First-principles data

TaC (P-62m) by r²SCAN -> mass density 13.22 g cm⁻³, average nearest-neighbor distance ⟨dNN⟩ 2.162 angstrom, lattice constant a 5.291 angstrom, length of lattice vector c 2.999 angstrom, mean bond length between the C site and its 5 nearest neighbours 2.187 angstrom [measured: TaC (NaCl type, Fm-3m): density 14.5 g/cm³ (X-ray density)]
GaIn5As2Sb4 (P3m1, #156) by r²SCAN -> mass density 5.534 g cm⁻³, average nearest-neighbor distance ⟨dNN⟩ 2.706 angstrom, lattice constant a 4.490 angstrom, length of lattice vector c 22.01 angstrom, mean bond length between the Ga site and its 4 nearest neighbours 2.621 angstrom